We ran HSE06 on r2SCAN geometries on a Ga atom (bonded to 4 O; 3.32 Å from the defect) at an O vacancy (charge +2; the missing O was bonded to 2 In and 2 Ga; nearest metals In at 2.3 Å, Ga at 2.5 Å, In at 2.6 Å, Ga at 3.0 Å and Ga at 3.3 Å) in amorphous InGaZnO4 of low density (5.53 g/cm³) (remark: such values missed their lab check; a learned potential made the glass) and found that its quadrupole coupling C_Q of ⁷¹Ga is -21.7 MHz.